At the DD-r²SCAN level, a vacancy of O next to interstitial H in bixbyite In2O3 (Ia-3) (net spin 1 μB at charge +2 and 0 μB at charge +1, in a metastable form at charge +2) (remark: one charge is never the lowest (negative U); the pair isn't bound at some charges; one vibration describes it poorly; such values missed their lab check) shows an effective phonon energy at charge +2, +2/+1 configuration coordinate of 98 meV and an effective phonon energy at charge +1, +2/+1 configuration coordinate of 55 meV.
According to DFT-HSE06, the Al(Hf) defect in m-HfO2 (total spin moment of 1 μB in the 0 charge state and 0 μB in the -1 charge state) (remark: the same atoms are lower as another defect) has a (0/-) thermodynamic transition level above the valence band edge of 0.86 eV and a (0/-) thermodynamic transition level below the conduction band edge of 4.86 eV.
At the ωB97M-V//r²SCAN+rVV10 with a CCSD(T) cluster correction level, the etch step (*Si)SiH2F → *SiF + SiH2(g) (SiH2 leaving) on Si(111) whose top-layer Si atoms each carry one H (periodic surface cell, 1.15 nm² in area) (remark: r2SCAN+rVV10 missed its lab check on desorption; a structure isn't fully relaxed) shows an energy of reaction with the products at infinite separation of 2.89 eV.
At the RPBE on r²SCAN geometries level, a recoiling Si atom in SiC (P63mc) (4H polytype, on one of the polytype's inequivalent sites, bonded to 4 C, 192-atom cell at 0 K, kicked along [0.83 -1 0.17 -0.06], 51° from pointing at a bonded neighbour, on a line that passes 0.6 Å from the C atom 3.6 Å ahead, one trajectory after a recoil of 51.4 eV) (remark: not checked against measurements) shows a maximum potential energy along the trajectory relative to the perfect crystal of 38.69 eV.
According to DD-PBE0 on HSE06 geometries, the O(i) defect in cassiterite (SnO2) (charge +1, spin 1/2, about C1 symmetry, nucleus: Sn with 7 O at 1.94 to 2.34 Å, 2.28 Å from the atom with the most spin) has a Voronoi spin population of the atom of -0.002 electrons.
At the r²SCAN+rVV10 level, a free-standing (001) film of 2 cation layers cut from monoclinic (P21/c) ZrO2 (with 2 H2O taken up on each face per 27 Å² cell) (remark: not checked against measurements) shows a mean surface M–(μ_2-O) bond distance of 2.04 angstrom, a Bader partial charge averaged over surface oxygen atoms bridging 2 cations of -1.28 e, a mean surface M–(μ_3-O) bond distance of 2.12 angstrom, a Bader partial charge averaged over surface oxygen atoms bridging 3 cations of -1.31 e, a mean surface M–(μ_4-O) bond distance of 2.20 angstrom and a Bader partial charge averaged over surface oxygen atoms bridging 4 cations of -1.35 e.
According to DD-RSH-CAM, As on Ga's site in GaAl7N8 (Cm) (an ordered alloy) has a dNN(As–N) at q = +2 of 1.81 angstrom, an off-center displacement of As (charge state +2) of 0.00 angstrom, a dNN(As–N) at q = 0 of 1.89 angstrom, an off-center displacement of As (charge state 0) of 0.02 angstrom, a dNN(As–N) at q = -2 of 1.97 angstrom and an off-center displacement of As (charge state -2) of 0.51 angstrom.
According to ωB97M-V//ωB97X-D3(BJ), the gas-phase dissociative ionization e⁻ + SiMe2Cl2 → SiMe2Cl + Cl⁺ + 2 e⁻ (remark: not checked against measurements) has a thermochemical threshold at 0 K of 18.01 eV.
According to ωB97M-V without VV10//ωB97X-D3(BJ), gaseous GaMe3(C2H4) (name: (ethylene)trimethylgallium) has a dipole moment μ of 1.69 D.
According to DFT (LDA), Gd-doped tetragonal (P42/nmc) Hf0.5Zr0.5O2 with Gd on 12.5% of cation sites and compensating vacancies on 3.12% of O sites (unstressed, disorder represented by a single Hf14Zr14Gd4O62 quasirandom cell) (remark: not checked against measurements; the tetragonal cell is distorted, and is tetragonal only on average; nearer to cubic than to tetragonal; 4f levels left out) has a computed electronic band gap (counting any defect levels) of 3.93 eV.
At the DFT-r2SCAN level, an In atom (bonded to 5 O; 3.41 Å from the defect) at an O vacancy holding two H (charge 0; as two H on metals; the missing O was bonded to 3 Ga; nearest metals Ga at 1.6 Å, Ga at 2.1 Å, Ga at 2.8 Å, Ga at 2.9 Å and Zn at 3.3 Å) in melt-quenched amorphous InGaZnO4 (quench rate 3 K/ps) (remark: such values missed their lab check, which had only other elements; a learned potential made the glass; includes a lasting rearrangement of the glass) shows a nuclear quadrupole interaction constant C_Q(¹¹⁵In) of -239 MHz and an asymmetry parameter η of the electric field gradient tensor of 0.34.
According to DFT-HSE06, the O(i) defect in beta-Ga2O3 (C2/m) (charge +1, spin 1/2, about C1 symmetry, nucleus: Ga with 6 O at 1.92 to 2.06 Å, 2.94 Å from the atom with the most spin) (remark: the isotropic part lacks core polarization) has a ⁶⁹Ga isotropic hyperfine coupling of -19.2 MHz and a Ga-69 dipolar hyperfine constant A_dip (A∥ = A_iso + 2A_dip) of 0.11 MHz.
At the LAK on r²SCAN geometries level, the O atom (of those within 4 Å) whose 1s level changes most at an O vacancy holding one H (charge +1) in amorphous multicomponent oxide with In, Ga and Zn cations in a mole ratio of 4:2:3 (remark: such values missed their lab check; a learned potential made the glass; some sites include a lasting rearrangement of the glass) shows an absolute value of C_Q(¹⁷O), averaged over 18 sites of 3.22 MHz, a smallest magnitude of C_Q = e²qQ/h for ¹⁷O among 18 sites of 1.62 MHz, a highest absolute value of C_Q(¹⁷O) across 18 sites of 5.92 MHz and a spread (1 s.d.) in the absolute value of the nuclear quadrupole coupling constant C_Q of ¹⁷O among 18 sites of 1.39 MHz.
At the r²SCAN+rVV10 level, single-layer Ga2Se3 with an α-In2Se3-type structure (at +1% biaxial strain, uniform polarization reversal at fixed lattice, starting with the fourfold metal below and sixfold above, s is the path length over all atoms) (remark: not checked against measurements) shows an energy relative to the start at s = 0.29 Å of 4.6 meV per 5-atom cell, an energy relative to the start at s = 0.5 Å of 11.3 meV per 5-atom cell, an energy relative to the start at s = 0.74 Å of 20.8 meV per 5-atom cell, an energy relative to the start at s = 0.98 Å of 28.6 meV per 5-atom cell, an energy relative to the start at s = 1.23 Å of 30.8 meV per 5-atom cell and an energy relative to the start at s = 1.59 Å of 26.5 meV per 5-atom cell.
According to rev-vdW-DF2, an AlF3 adsorbate on γ-phase TiAl(110) with Al termination has a ΔZPE_ads of 0.01 eV, a net Bader charge of the adsorbate of -1.16 e, a work function change upon adsorption at one adsorbate per 1.37 nm² of 0.57 eV and a wavenumber of the stiffest harmonic adsorbate mode of 770 cm^-1.
At the a collision-limit estimate on CCSD(T)//PBE0-D3(BJ) level, the gas-phase reaction AlCl2(NH2) → AlCl2 + NH2 (remark: not checked against measurements) shows an upper bound on log10(k∞/s⁻¹) at 200 °C of -31.1, an upper bound on log10(k∞/s⁻¹) at 300 °C of -22.5 and an upper bound on log10(k∞/s⁻¹) at 400 °C of -16.5.
At the LAK on r²SCAN geometries level, a Zn atom (bonded to 4 O at 1.94 to 2.06 Å) in amorphous In-Ga-Zn oxide (In:Ga:Zn = 3:1:2) (defect-free, quenched sample 3) (remark: such values missed their lab check; a learned potential made the glass) shows a nuclear quadrupole coupling constant C_Q of ⁶⁷Zn of 33.5 MHz.
According to rev-vdW-DF2, CH2C(OH)CHCO adsorbed on Pt(111) has a closest C(ads)–Pt(surf) contact of 2.00 angstrom, a d_max(C-C) within the adsorbate of 1.52 angstrom and a longest carbon-oxygen bond length in the adsorbate of 1.38 angstrom.
At the DFT-r2SCAN level, an O atom (bonded to 1 In, 2 Ga and 1 Zn at 1.90 to 2.22 Å) in amorphous multicomponent oxide with In, Ga and Zn cations in a mole ratio of 2:2:1 (quenched, defect-free, sample ID 3) (remark: such values missed their lab check; a learned potential made the glass) shows a ¹⁷O quadrupole coupling C_Q (eQV_zz/h) of -2.79 MHz and an asymmetry parameter η of the electric field gradient tensor of 0.71.
According to DFT-r2SCAN, non-polar orthorhombic (Pbcn) HfO2 with Ce on 6.25% of the cation sites (clamped to the polar phase's (111) plane at +3% biaxial strain, in its own lowest orientation, one quasi-random Hf30Ce2O64 cell) (remark: not checked against measurements) has a minimum pseudocubic lattice parameter of 5.050 angstrom, a bpc (apc ≤ bpc ≤ cpc) of 5.253 angstrom and a longest cell edge in the pseudocubic setting of 5.597 angstrom.
At the optB86b-vdW on r²SCAN geometries level, Li diffusion by exchange with a vacancy in TiAl3 (I4/mmm) (substituting for Al, as a complex with a vacant Al site) (remark: not checked against measurements; the host rearranges differently round the pair and the lone vacancy) shows a solute–vacancy binding energy (positive = attractive) of 0.41 eV.
According to harmonic transition-state theory on r²SCAN+rVV10//rev-vdW-DF2, the reaction CH2NH2* → CH2NH* + H* on N/Ti-terminated TiN(100) (remark: the same calculation in rev-vdW-DF2 missed its lab check on barriers) has a log10 of the forward rate constant in s⁻¹ at 200 °C of 0.4, a log10 of the forward rate constant in s⁻¹ at 300 °C of 2.5, a log10 of the forward rate constant in s⁻¹ at 400 °C of 3.9 and a log₁₀(k_−1/s⁻¹), reverse step, per site with θ = 1 for each reacting adsorbate, T = 300 °C of 7.7.
At the harmonic transition-state theory on rev-vdW-DF2 level, the reaction Mo(CH3)Br3* + H* → MoBr3* + CH4* on Mo(110) (remark: this method missed its lab check on barriers; the path may rise further; only an estimate, as no saddle converged; a reactant or product has no intact minimum) shows a log10 k_fwd (s⁻¹ per site, unit coverages) at 200 °C of 2.4, a log10 k_fwd (s⁻¹ per site, unit coverages) at 300 °C of 4.4 and a log10 k_fwd (s⁻¹ per site, unit coverages) at 400 °C of 5.8.
According to r²SCAN+rVV10, wurtzite GaN with Mg on 8.33% of the cation sites and Ti on 8.33% of the cation sites ((0001) film at 0% biaxial strain, one quasi-random Ga40Mg4Ti4N48 cell, single domain) (remark: not checked against measurements) has a piezoelectric tensor component e33 of 0.99 C m⁻², a piezoelectric tensor component e31 of -0.43 C m⁻², a piezoelectric tensor component e15 of -0.26 C m⁻² and an e31,f of -0.74 C m⁻².